Computed values

With PBE+D3(BJ), we obtain for ordered In0.75Ga0.25Se0.5S0.5 (P3m1, #156) (under biaxial strain of -2.4% in the (0001) plane) a lattice parameter a of 3.786 Å, a lattice constant c of 16.49 Å, a density of 5.161 g/cm3, an average nearest-neighbor distance ⟨d_NN⟩ of 2.529 Å, a shortest In–neighbor distance in the first coordination shell of 2.513 Å and a longest center-to-vertex distance in the In coordination polyhedron of 2.775 Å.
With PBE, we obtain for the Ba-Tl-Cd-Sn compound Ba4TlCdSn2 (R-3m, #166) (with the lattice vectors of Ba4HgCdSn2) an average nearest-neighbor distance ⟨d_NN⟩ of 3.654 Å and a Tl-site bond length averaged over the 8 nearest neighbours of 3.693 Å.
Calculations on ordered W0.5Mo0.5 (Cmmm, #65) (under biaxial strain of -2% in the (100) plane) with EAM (force field) yield an average volume per atom of 15.4 A^3/atom.
With PET-MAD-S 1.6 (machine-learned potential), we obtain for AgY2Zn8In (Pmmm) an average volume per atom of 17.8 A^3/atom.